Mg₂PtSi (space group No. 194) by DFT (PBE) -> calculated density 6.55 g/cm^3, cohesive energy of the solid 3.88 eV per atom, electronic DOS g(E_F) 0.24 per eV per atom
Ga₂La₂O₇Sr (space group No. 139) by r²SCANh -> calculated minimum direct energy gap 4.74 eV, calculated density 6.73 g/cm^3, decomposition energy ΔE_d (compound minus competing phases) 10 meV/atom
Ti4H (space group Pm-3m) by r2SCAN meta-GGA -> calculated density 4.53 g/cm^3, decomposition energy ΔE_d (compound minus competing phases) 81 meV/atom, cohesive energy of the solid 4.30 eV per atom, electronic DOS g(E_F) 1.26 per eV per atom
PbAl2GeO6 (space group R-3) by r²SCAN+rVV10 -> bulk modulus B_0 63 GPa
perovskite potassium copper fluoride (space group No. 140), bands: r2scan by constrained RPA (on r²SCAN's bands without spin) -> U_cRPA (frontier d bands) 8.9 eV, constrained-RPA Hund's rule coupling in the frontier d manifold 0.64 eV, correlation strength U/W of the frontier d bands from constrained RPA 3.17, energy cost of moving an electron between two ions divided by the hopping broadening of its orbitals 4.48
Na2ZnS2 (space group P-42m) by r²SCAN+rVV10 -> calculated density 2.59 g/cm^3, decomposition energy ΔE_d (compound minus competing phases) 171 meV/atom, cohesive energy of the solid 3.03 eV per atom
AlF₆Y (space group No. 225) by PBE0 -> calculated minimum direct energy gap 10.34 eV, calculated density 3.04 g/cm^3, decomposition energy ΔE_d (compound minus competing phases) -5 meV/atom
CeO₆Ta₂ (space group No. 51) by DFT (PBE) -> calculated density 7.88 g/cm^3, decomposition energy ΔE_d (compound minus competing phases) 22 meV/atom, cohesive energy of the solid 7.35 eV per atom, electronic DOS g(E_F) 0.81 per eV per atom
Co₃O₆Sn (space group No. 146) by r²SCAN+U -> net magnetic moment μ 0.00 μB/atom
PdSnU (space group No. 194) by r2SCAN meta-GGA -> maximum local magnetic moment 2.49 μB, J_s 0.00 T, absolute value of the spin polarization at E_F 0.0 %, lowest energy among non-FM spin configurations, referenced to FM -27 meV per magnetic atom; vs lab value: PdSnU (GaGeLi type, P63mc): ordered moment = 2 μB (for U, approximate value)
AgBa₂O₆Te (space group No. 139) by r2SCAN meta-GGA -> atomic volume 14.7 Å3/atom
FeGeNi (space group No. 189) by r2SCAN meta-GGA -> formation energy per atom -0.10 eV per atom